| compound | space group | theory | result |
|---|---|---|---|
| La2NiPt3Ge4 | P-4m2 | r²SCAN | absolute value of eQV_zz/h at the nickel nucleus 2.17 MHz; maximum nickel nuclear quadrupole resonance (NQR) frequency 1.08 MHz |
| Ba3Lu2O5S | P4/mmm | r²SCAN | absolute value of eQV_zz/h at the sulfur nucleus 4.82 MHz; maximum sulfur nuclear quadrupole resonance (NQR) frequency 2.41 MHz |
| pyrochlore Mn2Sb2O7 | - | r2SCAN+U | absolute value of eQV_zz/h at the antimony nucleus 6.51 MHz; maximum antimony nuclear quadrupole resonance (NQR) frequency 1.95 MHz |
| BaPd2Si | R-3m | r²SCAN | absolute value of eQV_zz/h at the palladium nucleus 145 MHz; maximum palladium nuclear quadrupole resonance (NQR) frequency 43.5 MHz; EFG Vzz (Si) 3.01 ×10²¹ V/m²; (Vxx − Vyy)/Vzz at the Si site 0.00 |
| CoTaTe2 | P3m1 | r2SCAN+rVV10 | absolute value of eQV_zz/h at the tantalum nucleus 803 MHz; maximum tantalum nuclear quadrupole resonance (NQR) frequency 172 MHz |
| Ho5Ni2Bi | I4/mcm | r²SCAN | absolute value of eQV_zz/h at the bismuth nucleus 17.1 MHz; maximum bismuth nuclear quadrupole resonance (NQR) frequency 2.85 MHz |
| Zr2Ag3Al2 | Cmmm | r²SCAN | absolute value of eQV_zz/h at the aluminum nucleus 5.51 MHz; maximum aluminum nuclear quadrupole resonance (NQR) frequency 1.63 MHz |
| Mg2Pd4InSb | R-3m | r²SCAN | absolute value of eQV_zz/h at the indium nucleus 12.1 MHz; maximum indium nuclear quadrupole resonance (NQR) frequency 2.02 MHz; EFG Vzz (Sb) 0.82 ×10²¹ V/m²; (Vxx − Vyy)/Vzz at the Sb site 0.00; absolute value of eQV_zz/h at the antimony nucleus 10.8 MHz; maximum antimony nuclear quadrupole resonance (NQR) frequency 3.23 MHz |
| Co3CrSe4 | P-43m | r²SCAN | absolute value of eQV_zz/h at the chromium nucleus 5.89 MHz; maximum chromium nuclear quadrupole resonance (NQR) frequency 2.96 MHz; EFG Vzz (Se) 6.27 ×10²¹ V/m²; (Vxx − Vyy)/Vzz at the Se site 0.23 |
| CaCu2Sn | P6_3/mmc | r²SCAN | absolute value of eQV_zz/h at the copper nucleus 21.2 MHz; maximum copper nuclear quadrupole resonance (NQR) frequency 10.6 MHz; EFG Vzz (Sn) 6.61 ×10²¹ V/m²; (Vxx − Vyy)/Vzz at the Sn site 0.00 |
| CrTa2O6 | P2_1/c | r2SCAN+U | absolute value of eQV_zz/h at the tantalum nucleus 879 MHz; maximum tantalum nuclear quadrupole resonance (NQR) frequency 187 MHz |
| C14H20N6O8S2Zn | P-1 | r2SCAN+rVV10 | absolute value of eQV_zz/h at the sulfur nucleus 36.0 MHz; maximum sulfur nuclear quadrupole resonance (NQR) frequency 18.3 MHz |
| CaCu2Ga5 | Immm | r²SCAN | absolute value of eQV_zz/h at the copper nucleus 7.23 MHz; maximum copper nuclear quadrupole resonance (NQR) frequency 3.75 MHz |
| CaIrIn2Ga2 | Pmma | r²SCAN | absolute value of eQV_zz/h at the indium nucleus 150 MHz; maximum indium nuclear quadrupole resonance (NQR) frequency 24.9 MHz |
| Ca2Rh5InGe2 | P4/mbm | r²SCAN | absolute value of eQV_zz/h at the indium nucleus 90.9 MHz; maximum indium nuclear quadrupole resonance (NQR) frequency 15.2 MHz; EFG Vzz (Ge) -3.62 ×10²¹ V/m²; (Vxx − Vyy)/Vzz at the Ge site 0.42; absolute value of eQV_zz/h at the germanium nucleus 17.2 MHz; maximum germanium nuclear quadrupole resonance (NQR) frequency 2.82 MHz |
| CaCu2Zn3 | P6/mmm | r²SCAN | absolute value of eQV_zz/h at the copper nucleus 6.27 MHz; maximum copper nuclear quadrupole resonance (NQR) frequency 3.13 MHz; EFG Vzz (Zn) 5.14 ×10²¹ V/m²; (Vxx − Vyy)/Vzz at the Zn site 0.47; absolute value of eQV_zz/h at the zinc nucleus 15.2 MHz; maximum zinc nuclear quadrupole resonance (NQR) frequency 4.38 MHz |
| CaNiO3 | I4/mcm | r2SCAN+U | absolute value of eQV_zz/h at the nickel nucleus 5.78 MHz; maximum nickel nuclear quadrupole resonance (NQR) frequency 2.89 MHz |
| La2PtCuAs2O2 | P-4m2 | r²SCAN | absolute value of eQV_zz/h at the copper nucleus 6.89 MHz; maximum copper nuclear quadrupole resonance (NQR) frequency 3.44 MHz; EFG Vzz (As) -6.76 ×10²¹ V/m²; (Vxx − Vyy)/Vzz at the As site 0.62; absolute value of eQV_zz/h at the arsenic nucleus 50.9 MHz; maximum arsenic nuclear quadrupole resonance (NQR) frequency 27.0 MHz |
| Mg6PdSb2 | P-62m | r²SCAN | absolute value of eQV_zz/h at the antimony nucleus 61.9 MHz; maximum antimony nuclear quadrupole resonance (NQR) frequency 18.6 MHz |
| NbPd5Al | P4/mmm | r²SCAN | absolute value of eQV_zz/h at the aluminum nucleus 0.992 MHz; maximum aluminum nuclear quadrupole resonance (NQR) frequency 0.298 MHz |
| RbMnPuCl6 | P-31c | r2SCAN+U | absolute value of eQV_zz/h at the manganese nucleus 1.85 MHz; maximum manganese nuclear quadrupole resonance (NQR) frequency 0.509 MHz; EFG Vzz (Cl) -4.92 ×10²¹ V/m²; (Vxx − Vyy)/Vzz at the Cl site 0.50; absolute value of eQV_zz/h at the chlorine nucleus 9.72 MHz; maximum chlorine nuclear quadrupole resonance (NQR) frequency 5.06 MHz |
| Cu2SbF8 | C2/m | r2SCAN+U | absolute value of eQV_zz/h at the antimony nucleus 116 MHz; maximum antimony nuclear quadrupole resonance (NQR) frequency 34.2 MHz |
| Sr2DyMoO6 | P2_1/c | r2SCAN+U | absolute value of eQV_zz/h at the molybdenum nucleus 5.11 MHz; maximum molybdenum nuclear quadrupole resonance (NQR) frequency 1.51 MHz |
| CuAu6Ga2 | C2/m | r²SCAN | absolute value of eQV_zz/h at the gallium nucleus 15.5 MHz; maximum gallium nuclear quadrupole resonance (NQR) frequency 8.53 MHz |